First-principles data

| Formula | Symmetry | System | Theory | Remark | Result |
|---|---|---|---|---|---|
| Co(CH2CHCH)(CO)3 on the Co/Si-terminated (110) surface of CoSi2 | - | - | rev-vdW-DF2 | - | total net Bader charge summed over the adsorbate atoms -1.99 e; Δφ on adsorption at 1.62 nm² per adsorbate -0.18 eV; largest harmonic frequency of the adsorbed species 3050 cm^-1 |
| Pd | Fm-3m | in tension along [100], other stresses relaxed | DFT (r2SCAN) | a lower, probably false magnetic state was set aside | small-strain Young's modulus 65 GPa |
| trivalent germanium center (three Ge-Ge back bonds) plus added chlorine near the (001) Ge/GeO2 boundary | - | 1.5 Å into the Ge from interface 2 | DFT (r2SCAN) | one site in one model; shallow levels aren't counted; a lower structure may be missing | stable charge state throughout the Ge band gap 0.00 e |
| isolated Fe adatom at a close-packed step edge of Nb(110) | - | - | transition-state theory on r²SCAN+rVV10 with PBEsol's prefactor | this method missed its lab check on barriers; the adatom is metastable, as it's lower once it enters or rearranges the surface; the slab's magnetism may be an artefact; the prefactor is assumed, and may be tenfold off | interlayer mass-transport rate per path, exchange mechanism, downward, at 25 °C 1.5e+06 s⁻¹; interlayer mass-transport rate per path, exchange mechanism, downward, at 100 °C 2.6e+07 s⁻¹; interlayer mass-transport rate per path, exchange mechanism, downward, at 250 °C 6.5e+08 s⁻¹; interlayer mass-transport rate per path, exchange mechanism, downward, at 400 °C 3.8e+09 s⁻¹ |
| Co/Ag(110) (single adatom) | - | - | DFT-PBEsol | the same calculation in r2SCAN+rVV10 missed its lab check on barriers; the adatom is metastable, as it's lower once it enters or rearranges the surface | minimum activation energy for surface diffusion by hopping 0.344 eV; hopping diffusion barrier along the second easiest direction 1.485 eV; activation energy for adatom exchange with a surface atom 0.329 eV |
| the gas-phase dissociation Co(NH2)(iPr-amd)⁺ → Co(iPr-amd)⁺ + NH2 | - | iPr-amd: N,N'-diisopropylacetamidinato | ωB97M-V//ωB97X-D3(BJ) | not checked against measurements; a ground state's spin is unsure | reaction energy for dissociation at 0 K 2.33 eV |
| amorphous Ga-Zn oxide (Ga:Zn = 1:2) | - | O atom (neighbours Ga at 1.83 Å (which has 4 O), Ga at 1.84 Å (4 O), Zn at 2.13 Å (4 O); 3.5 Å from the defect) at an O vacancy (charge +2; the missing O was bonded to 1 Ga and 2 Zn; nearest metals Ga at 1.9 Å, Zn at 2.6 Å, Zn at 3.0 Å, Ga at 3.0 Å and Zn at 3.6 Å) | HSE06 ΔSCF on r²SCAN geometries | not checked against measurements; a learned potential made the glass; without the cell's charged background, about 0.2 eV higher per unit of positive charge | O 1s binding energy relative to the average for oxygen in the defect-free film -0.35 eV |
| aqueous-phase scission of the molybdenum–oxygen bond in MoO2(OH)-OMoO2OH (a molecular model for MoO3) by the F⁻ ion | - | 6 further explicit waters, etchant at 1 mol/L, a path on which the metal first binds the new group | PBE0-D3(BJ)/SMD//B3LYP-D4 | this method missed its lab check; rough, as its top isn't a saddle; the metal has fewer neighbors than in many solids, so may react far more easily than its film; the metal may hold too few waters; ωB97M-V's barriers on metals are below measured ones; forms with a further bridge, which can be much lower, were left out | Gibbs energy of activation at 25 °C taken as the largest increase from the reactants or any preceding minimum 30.4 kJ/mol; log10 of the Eyring rate constant per bond (s⁻¹) at 25 °C and 1 M etchant 7.5 |
| H-capped 4H-SiC(000-1) with 3.1 H per nm² swapped for Br (one H on every top C before exchange) | - | reaction H(surface) + HBr(g) → Br(surface) + H2(g), 0.98 nm² cell | RPBE//r²SCAN+rVV10 | r2SCAN+rVV10 missed its lab check on metals; on the hexagonally stacked one of this polytype's two terraces | cumulative average reaction energy up to this coverage, starting from zero 0.85 eV; average ΔE of reaction over the coverage range from 1.0 per nm² to the present coverage 0.87 eV |
| NiCp(NO) adsorbed on Al/Ni-terminated NiAl(110) precovered with 4.3 C2H5 per nm² | - | 0.94 nm² cell | rev-vdW-DF2 | the layer rearranges into a higher form than its reference, and a lower one may exist | maximum C-C bond length within the adsorbate 1.43 Å; Ni–N bond distance in the adsorbate 1.85 Å; N–O bond distance in the adsorbate 1.43 Å |
| the second intermediate in the aqueous cleavage of the Si-N bond of Si(NHSiH3)(NH2)2-NH2 (a cluster model of silicon nitride) by H3PO4 with H3O⁺ | - | 3 further explicit waters, etchant at 1 mol/L, its parts already together, associative path; at this point: adduct | B3LYP-D4/C-PCM | - | r(Si–N_leaving) 1.975 Å; new-bond length d(Si–O) 1.689 Å; angle subtended at the central atom by the added group and the leaving group 88 deg |
| Mo(110)-(2×1)-O with O in threefold hollows at half-monolayer coverage | - | band of the up-and-down vibration of H bonded to three Mo (mixed with the in-plane vibration of H bonded to three Mo; one mode per cell) at the reacting site after the step H2S → SH* + H* (H2S dissociates at a bond to H), 1.1 nm² cell | r²SCAN+rVV10 | not checked against measurements; the product may have lower forms | infrared intensity per cell for polarization perpendicular to the surface 0.8 km/mol |
| the gas-phase protolysis Hf(CH3O)3F + HF → Hf(CH3O)2F2 + CH3OH | - | - | collision theory for hard spheres 5 Å across | not checked against measurements; no saddle was found, and the real rate may be far lower | base-10 logarithm of an upper limit to the limiting high-pressure rate constant k∞ in cm³ molecule⁻¹ s⁻¹ at 100 °C -9.3; base-10 logarithm of an upper limit to the limiting high-pressure rate constant k∞ in cm³ molecule⁻¹ s⁻¹ at 200 °C -9.2; base-10 logarithm of an upper limit to the limiting high-pressure rate constant k∞ in cm³ molecule⁻¹ s⁻¹ at 300 °C -9.2; base-10 logarithm of an upper limit to the limiting high-pressure rate constant k∞ in cm³ molecule⁻¹ s⁻¹ at 400 °C -9.2 |
| otherwise clean AlN(10-10) | - | reaction Cl* + H* → HCl(g) (recombinative desorption) at two top atoms that face each other across a trough (Al-Cl and N-H), 1.23 nm² cell | RPBE//r²SCAN+rVV10 | r2SCAN+rVV10 missed its lab check on barriers; no saddle was found | activation energy 2.66 eV |
| CdTe | F-43m | in biaxial tension in (100), equal strains in the plane, free along its normal | DFT (r2SCAN) | - | change in volume when biaxially strained by 12% 2.1 %; change in volume when biaxially strained by 14% 1.6 %; change in volume when biaxially strained by 16% 1.2 %; change in volume when biaxially strained by 18% 1.2 % |
| anatase TiO2 (I41/amd) with H on 1.56% of the O sites (9.1×10²⁰ cm⁻³) | - | periodic array of neutral dopants, at the undoped r2SCAN lattice, no spin-orbit coupling | TASK on r²SCAN geometries | the same calculation in HSE06 missed its lab check | computed bandgap shift of the undoped host with the same number of added electrons and a uniform compensating background 0.050 eV; electron optical mass in the jellium-doped pure host at equal carrier density 0.910 m_e; unscreened plasma energy Ep of the undoped host with an equal conduction-electron density on a uniform positive background 1.18 eV |